First-principles data

orthorhombic La₂CoO₄; HSE; calculated direct band gap 3.07 eV
Al2Se3 (Cc); HSE; calculated direct band gap 3.05 eV; vs experimental value: band gap 3.1 eV (α, monoclinic)
Sn₃S₄ (C2/m, no. 12); HSE; calculated direct band gap 1.95 eV; calculated band gap including spin-orbit coupling 1.86 eV
α-Sn2P2O7 (P21/c); HSE; calculated direct band gap 4.54 eV
Ba2PtB10 (Pbam); HSE; calculated direct band gap 0.21 eV; calculated band gap including spin-orbit coupling 0.18 eV
Li₈Bi₂Te (Immm, no. 71); HSE; calculated direct band gap 1.12 eV
indium(III) arsenide (InAs); r²SCAN+rVV10; calculated direct band gap 0.13 eV; vs experimental value: band gap 0.35 eV (298 K)
CaAl2O4 (P6322); HSE; calculated direct band gap 5.10 eV
CdBeGe₂N₄ (I4̄, no. 82); HSE; calculated direct band gap 2.99 eV; calculated band gap including spin-orbit coupling 2.98 eV
Cu₂ZnGeTeS₃ (Cm, no. 8); HSE; calculated direct band gap 1.13 eV
SrLa2Sc2O7 (I4/mmm); HSE; calculated direct band gap 5.11 eV; crystallographic density Dx 5.55 g/cm3; E_hull (compound itself excluded from the hull) 44 meV/atom
alpha-gallium(III) oxide (R3̄c, no. 167); HSE; calculated direct band gap 4.87 eV; vs experimental value: smallest direct gap 5.32 eV (corundum)
Li₄CdO₃ (Imm2, no. 44); HSE; calculated direct band gap 3.36 eV
Zn5TeSe4 (I-4); r²SCAN+rVV10; calculated direct band gap 1.81 eV
Sr₃Al₃N₅ (P1̄, no. 2); HSE; calculated direct band gap 3.55 eV; calculated band gap including spin-orbit coupling 3.34 eV
AcTaO₄ (Cmc2₁, no. 36); HSE; calculated direct band gap 4.84 eV